{"compound": "Zr₂NbSnS₆Te₂", "space_group": "Cm", "method": "r2SCAN+D3(BJ)", "mean distance from Sn to its 6 nearest neighbours [Å]": 2.629, "mean distance from Nb to its 6 nearest neighbours [Å]": 2.499}
{"compound": "Sn₄PbHgSe₆", "space_group": "C2/m", "method": "DFT (r2SCAN)", "mean distance from Sn to its 6 nearest neighbours [Å]": 2.992, "mean distance from Pb to its 6 nearest neighbours [Å]": 3.053}
{"compound": "Zn2ZrSn3O10", "space_group": "Cm", "method": "hybrid DFT (HSE06)", "mean distance from Sn to its 6 nearest neighbours [Å]": 2.068}
{"compound": "Sn₂PtSe₆", "space_group": "C2/m", "method": "r2SCAN+rVV10", "mean distance from Sn to its 6 nearest neighbours [Å]": 2.708}
{"compound": "Ba₄Ca₂SnGeTe₈", "space_group": "C2/m", "method": "hybrid DFT (HSE06)", "mean distance from Sn to its 6 nearest neighbours [Å]": 3.235, "mean distance from Ge to its 6 nearest neighbours [Å]": 3.154}
{"compound": "Sn₂PtS₂Se₄", "space_group": "Cm", "method": "r2SCAN+D3(BJ)", "mean distance from Sn to its 6 nearest neighbours [Å]": 2.653}
{"compound": "Zr₄TiSn₃O₁₆", "space_group": "Pmm2", "method": "hybrid DFT (HSE06)", "mean distance from Sn to its 6 nearest neighbours [Å]": 2.072}
{"compound": "Sn₅Se₅S", "space_group": "C2/m", "method": "DFT (r2SCAN)", "mean distance from Sn to its 6 nearest neighbours [Å]": 2.906}
{"compound": "Sr₂B₄SnPbS₁₂", "space_group": "P1̄", "method": "DFT-PBEsol", "mean distance from Sn to its 6 nearest neighbours [Å]": 2.567}
{"compound": "Sn2Ge2S6SeTe", "space_group": "Cm", "method": "DFT-PBEsol", "mean distance from Sn to its 6 nearest neighbours [Å]": 2.606, "mean distance from Ge to its 6 nearest neighbours [Å]": 2.517}
{"compound": "HfZrSn₂S₈", "space_group": "P2/m", "method": "r2SCAN+D3(BJ)", "mean distance from Sn to its 6 nearest neighbours [Å]": 2.570}
{"compound": "Sn3SiO8", "space_group": "Immm", "method": "DFT-PBEsol", "mean distance from Sn to its 6 nearest neighbours [Å]": 2.059}
{"compound": "Sr₂SnS₃", "space_group": "C2/c", "method": "DFT (r2SCAN)", "mean distance from Sn to its 6 nearest neighbours [Å]": 2.978}
{"compound": "HfMoSn2Se8", "space_group": "C2/m", "method": "r2SCAN+rVV10", "mean distance from Sn to its 6 nearest neighbours [Å]": 2.716}